{"compound": "Rh2PdZn4", "space_group": "I4/mmm", "method": "r2SCAN meta-GGA", "ΔHf [eV atom⁻¹]": -0.47}
{"compound": "Sc2TiAs3", "space_group": "I4/mmm", "method": "r2SCAN meta-GGA", "G [GPa]": 65.7, "Young modulus [GPa]": 162, "Poisson coefficient": 0.23, "crystallographic density Dx [g cm⁻³]": 5.19, "bulk modulus B [GPa]": 99.3, "elastic anisotropy (universal index)": 0.53}
{"compound": "Nb2Pd9Te", "space_group": "P4/mmm", "method": "r2SCAN meta-GGA", "remark": "metallic, and in good metals electrons carry most of the heat", "bulk modulus divided by modulus of rigidity": 3.02, "speed of sound (longitudinal) [km/s]": 4.64, "transverse sound velocity [km/s]": 2.22, "average speed of sound [km/s]": 2.50, "TD [K]": 296, "minimal lattice thermal conductivity (k_min) [W/(m·K)]": 0.80}
{"compound": "Na3WF8", "space_group": "C2/c", "method": "HSE06 hybrid DFT", "highest W on-site moment magnitude within atom-centered spheres [μ_B]": 0.50}
{"compound": "Na2CdPtO4", "space_group": "P2/m", "method": "r2SCAN meta-GGA", "electron effective mass [mₑ]": 0.88}
{"compound": "Mg2Pd6P", "space_group": "Immm", "method": "r2SCAN meta-GGA", "CIE 1976 lightness": 76, "a* value": 5, "CIELAB b*": 3, "chroma in the CIE L*a*b* colour space": 6}
{"compound": "Y2Fe2Rh2IrB4", "space_group": "Fmmm", "method": "r2SCAN meta-GGA", "Y 4d orbital occupancy per atom": 1.9, "DOS-weighted average of E − EF over occupied Y 4d states [eV]": -3.06, "Fe 3d orbital occupancy per atom": 6.9, "DOS-weighted average of E − EF over occupied Fe 3d states [eV]": -1.88, "Rh 4d orbital occupancy per atom": 8.2, "DOS-weighted average of E − EF over occupied Rh 4d states [eV]": -3.08}
{"compound": "C22H24N2O8", "space_group": "P-1", "method": "r²SCAN+rVV10", "nearest-neighbour bond length d(H–O) [angstrom]": 1.01, "nearest-neighbour bond length d(C–H) [angstrom]": 1.08, "nearest-neighbour bond length d(C–O) [angstrom]": 1.22, "nearest-neighbour bond length d(C–N) [angstrom]": 1.34}
{"compound": "Bi2ZnTiO6", "space_group": "P4mm", "method": "r2SCAN meta-GGA", "calculated minimum direct band gap [eV]": 2.73, "calculated E_gap with SO coupling [eV]": 1.64}
{"compound": "VNi2Pt2", "space_group": "C2/m", "method": "r2SCAN meta-GGA", "absorption cross section per particle volume (C_abs/V) for a small sphere immersed in water, 400 to 700 nm [μm²/μm³]": 8.1, "absorption cross section per particle volume (C_abs/V) for a small sphere immersed in water, 700 to 1350 nm [μm²/μm³]": 2.4}
{"compound": "WNi12Ga3", "space_group": "P4/mmm", "method": "r2SCAN meta-GGA", "total spin magnetic moment with spin-orbit coupling [μB per formula unit]": 1.19}
{"compound": "TaS5", "space_group": "P21/m", "method": "r²SCAN+rVV10", "elastic stiffness C11 [GPa]": 138, "elastic stiffness C12 [GPa]": 16.5, "elastic stiffness C13 [GPa]": 15.1, "elastic stiffness C22 [GPa]": 97.1, "elastic stiffness C23 [GPa]": 7.0, "elastic stiffness C33 [GPa]": 37.1}
{"compound": "AgMnF4", "space_group": "I41md", "method": "r²SCAN+U", "local magnetic moment on Ag [μ_B]": -0.04, "local magnetic moment on Mn [μ_B]": 3.33}
{"compound": "Sc4As3Te", "space_group": "Cmmm", "method": "r2SCAN meta-GGA", "Sc 3d orbital occupancy per atom": 1.8, "DOS-weighted average of E − EF over occupied Sc 3d states [eV]": -3.03, "As 4s orbital occupancy per atom": 1.6, "DOS-weighted average of E − EF over occupied As 4s states [eV]": -11.25, "As 4p orbital occupancy per atom": 4.1, "DOS-weighted average of E − EF over occupied As 4p states [eV]": -3.17}
{"compound": "Sr2LaMoO6", "space_group": "C2/m", "method": "r²SCAN+U", "band-gap shift per unit pressure [meV/GPa]": -9.8, "calculated V(dE_g/dV) [eV]": 1.26, "calculated dE_g^dir/d ln V [eV]": 1.10, "d ln μ/d ln V of the magnetic moment μ": 0.35, "bulk modulus B [GPa]": 128}
{"compound": "La2CF2", "space_group": "P-3m1", "method": "r2SCAN meta-GGA", "electron mass m* in the basal (ab) plane [mₑ]": 0.67, "electron mass parallel to the c-axis [mₑ]": 0.93}
{"compound": "LiCuUS3", "space_group": "Cmcm", "method": "r2SCAN meta-GGA", "local magnetic moment on Cu [μ_B]": -0.05, "local magnetic moment on U [μ_B]": 1.93}
{"compound": "NbMn4Rh", "space_group": "F-43m", "method": "r2SCAN meta-GGA", "imaginary part of the interband dielectric function at 0.5 eV": 57, "imaginary part of the interband dielectric function at 0.75 eV": 61, "imaginary part of the interband dielectric function at 1 eV": 56, "imaginary part of the interband dielectric function at 1.25 eV": 45, "imaginary part of the interband dielectric function at 1.5 eV": 42, "imaginary part of the interband dielectric function at 2 eV": 32}
{"compound": "CsHgTe2", "space_group": "Cccm", "method": "r²SCAN+rVV10", "worst-axis ρ0λ [×10⁻¹⁶ Ω m²]": 119}
{"compound": "FeV3Sb2(PO4)6", "space_group": "P1", "method": "r²SCAN+U", "ΔHf [eV atom⁻¹]": -2.31}
{"compound": "DyCoGa", "space_group": "Pnma", "method": "r2SCAN meta-GGA", "remark": "4f moments left out", "d ln μ/d ln V of the magnetic moment μ": 1.57, "bulk modulus B [GPa]": 81.2}
{"compound": "NASICON-type Ti2(PO4)3", "method": "r2SCAN meta-GGA", "d ln μ/d ln V of the magnetic moment μ": 0.27, "bulk modulus B [GPa]": 81.6}
{"compound": "Y3Cu3Ga", "space_group": "C2/m", "method": "r2SCAN meta-GGA", "calculated band gap [eV]": 0.00}
{"compound": "NaPtNpO6", "space_group": "P-31c", "method": "r2SCAN meta-GGA", "energy separation ΔE to the next valence band [eV]": 0.00}